Simulation summary

## trigonal Ga4TeSeS2 (#156)
MACE-MPA-0+D3(BJ) (machine-learned potential) results
Voigt–Reuss–Hill shear modulus: 15.15 GPa
Young's modulus (Voigt–Reuss–Hill average): 38.57 GPa
elastic constant C11: 70.53 GPa
elastic constant C12: 22.88 GPa
elastic constant C13: 15.68 GPa
elastic constant C33: 30.15 GPa